DFT results

[r2SCAN+rVV10] Ga4Al2O9 (C2/m, #12): bulk modulus B_0 = 193 GPa
[DD-r2SCANH with spin-orbit coupling] xenotime-type ScAsO4: computed band gap E_g = 7.29 eV
[r2SCAN+rVV10] Y2Sc2O(001) surface (P4/mmm, #123): E_surf = 1.32 J/m^2
[DFT-r2SCAN] chalcopyrite LiInTe2 (I-42d), (110) surface (remark: on (110), next to In and Te): ΔE‡_diss(H2*, r²SCAN) = 1.48 eV, E_a(H2(g) dissociative adsorption, r2SCAN) = 1.391 eV, r²SCAN co-adsorption energy of adjacent H2 fragments = 0.34 eV, r2SCAN transition-state energy for H2 dissociation = 1.39 eV
[r2SCAN+rVV10] Sr2IrO4 (I4_1/acd, #142): density ρ = 7.45 g/cc, formation energy with respect to competing phases = 5 meV/atom, cohesive energy E_c = 5.52 eV atom⁻¹, DOS at the Fermi level = 0.33 per eV per atom
[TASK] ordered CuIn0.5Ga0.5Te2 (I-4, #82): computed direct–fundamental bandgap difference (TASK) = 0.00 eV
[G0W0@r2SCAN] NdTa2O6F (Imma, #74) (remark: 4f levels left out): one-shot GW band gap = 5.20 eV
[HSE06 with spin-orbit coupling] ordered PbZr0.625Ti0.375O3 (Pm, #6): HSE06 band-gap energy (SOC included) = 3.35 eV, valence-band-edge spin splitting calculated with HSE06 = 13 meV, linear-in-k spin-splitting parameter of the valence band edge from HSE06 = 0.38 eV Å, Rashba character of the spin texture around the valence band maximum in HSE06 = 81 %, HSE06 share of the spin texture along one axis near the VBM = 89 %, HSE06 overall share of valence-band-edge spins along a single axis = 89 %
[DFT-r2SCAN] Cu2SiTe3(110) surface (Cc, #9): E_surf = 0.35 J/m^2
[DFT-r2SCAN] Ti2Al (I4/mcm), (312) surface: E_surf = 1.84 J/m^2
[DFT-HSE06] ZrVO4 (P2/c, #13): computed smallest direct band-gap energy E_g,dir = 3.02 eV, computed fundamental gap including spin–orbit effects = 2.93 eV
[DD-RSH-CAM with spin-orbit coupling] 2H-ZnSe: computed smallest vertical gap relative to the band gap E_g, both from DD-RSH-CAM = 0.00 eV